First-principles data

Formula	Case	Method	Remark	Result
Zn-site-doped ZnO (P63mc, [V]/([V]+[Zn]) = 2.78%, N_V = 1.2×10²¹ cm⁻³)	neutral dopants in a periodic supercell, undoped r2SCAN lattice parameters, without SOC	LAK on r2SCAN geometries	not checked against measurements	calculated mean energy of the majority-spin impurity band in the gap (above the valence band edge) 1.28 eV; calculated bottom of the majority-spin impurity band in the gap (above the valence band edge) 1.27 eV; calculated top of the majority-spin impurity band in the gap (above the valence band edge) 1.30 eV; filling of the majority-spin impurity band in the gap 100 %; share on V of the majority-spin impurity band in the gap 80 %; share on V's neighbors of the majority-spin impurity band in the gap 13 %
2H-WSe2 (P63/mmc) with F on 2.08% of the Se sites (6.7×10²⁰ cm⁻³)	bulk layered crystal, periodic array of neutral dopants, at the undoped r2SCAN+rVV10 lattice, site symmetry m, no spin-orbit coupling	r2SCAN on r2SCAN+rVV10 geometries	not checked against measurements; another form is close in energy, and other methods may prefer it	calculated mean energy of the majority-spin impurity band in the gap (above the valence band edge) 0.37 eV; calculated bottom of the majority-spin impurity band in the gap (above the valence band edge) 0.32 eV; calculated top of the majority-spin impurity band in the gap (above the valence band edge) 0.39 eV; filling of the majority-spin impurity band in the gap 100 %; share on F of the majority-spin impurity band in the gap 6 %; share on F's neighbors of the majority-spin impurity band in the gap 62 %
AlN (P63mc) at a doping level of 1.3×10²¹ cm⁻³ (2.78% substitution of Al by Sn)	neutral dopants in a periodic supercell, undoped r2SCAN lattice parameters, without SOC	HSE06 on r2SCAN geometries	not checked against measurements	calculated mean energy of the majority-spin impurity band in the gap (above the valence band edge) 3.95 eV; calculated bottom of the majority-spin impurity band in the gap (above the valence band edge) 3.76 eV; calculated top of the majority-spin impurity band in the gap (above the valence band edge) 4.01 eV; filling of the majority-spin impurity band in the gap 100 %; share on Sn of the majority-spin impurity band in the gap 33 %; share on Sn's neighbors of the majority-spin impurity band in the gap 52 %
GaP (F-43m) with C on 6.25% of the Ga sites (1.5×10²¹ cm⁻³)	periodic array of neutral dopants, at the undoped r2SCAN lattice, no spin-orbit coupling	LAK on r2SCAN geometries	not checked against measurements	calculated mean energy of the majority-spin impurity band in the gap (above the valence band edge) 1.66 eV; calculated bottom of the majority-spin impurity band in the gap (above the valence band edge) 1.17 eV; calculated top of the majority-spin impurity band in the gap (above the valence band edge) 1.80 eV; filling of the majority-spin impurity band in the gap 83 %; share on C of the majority-spin impurity band in the gap 19 %; share on C's neighbors of the majority-spin impurity band in the gap 36 %